| crystal | symmetry | system | method | surface formation energy [J m-2] |
|---|---|---|---|---|
| orthorhombic Ti4WGe5Sb5 | Fmmm, No. 69 | (1 0 1) face | r²SCAN | 0.92 |